crystal; system; method; result
first intermediate in the aqueous cleavage of the Si-Ge bond of Si(GeH3)(OH)2-GeH3 (a cluster model of SiGe) by HF with HCl; "3 further explicit waters, etchant at 1 mol/L, its parts already together, associative path; at this point: adduct"; ωB97M-V/SMD//B3LYP-D4; "Si-Ge Wiberg bond order (bond to the leaving group) 0.91; intrinsic atomic orbital charge on the central Si 1.17 e; intrinsic atomic orbital charge on the leaving Ge 0.17 e; Si-F Wiberg bond order (new bond) 0.49"
second intermediate formed when F⁻ cleaves the Si-Ge bond of Si(GeH₃)(SiH₃)(OH)-GeH₃ (cluster model of SiGe) in water; "3 further explicit waters, etchant at 1 mol/L, associative path; at this point: with the bond broken and a new group on the center"; ωB97M-V/SMD//B3LYP-D4; "Si-Ge Wiberg bond order (bond to the leaving group) 0.19; intrinsic atomic orbital charge on the central Si 1.09 e; intrinsic atomic orbital charge on the leaving Ge -0.30 e; Si-F Wiberg bond order (new bond) 0.54"
aqueous species Si(OH)₃–Ge(GeH₃)₃; before the bond indicated by the dash is attacked; ωB97M-V/SMD//B3LYP-D4; "Si-Ge Wiberg bond order (bond to the leaving group) 0.87; intrinsic atomic orbital charge on the central Si 1.62 e; intrinsic atomic orbital charge on the leaving Ge -0.26 e; HOMO energy -9.220 eV; LUMO energy (may be a diffuse state) 0.822 eV"
the second intermediate in the aqueous cleavage of the Si-Ge bond of SiH-Ge at a corner of a ten-atom cage cut from silicon and capped with H, as on a (111) face, with Si elsewhere (a cluster model of SiGe) by F⁻; "3 further explicit waters, etchant at 1 mol/L, associative path; at this point: with the bond broken and a new group on the center"; ωB97M-V/SMD//B3LYP-D4; "Si-Ge Wiberg bond order (bond to the leaving group) 0.08; intrinsic atomic orbital charge on the central Si 0.66 e; intrinsic atomic orbital charge on the leaving Ge -0.30 e; Si-F Wiberg bond order (new bond) 0.51"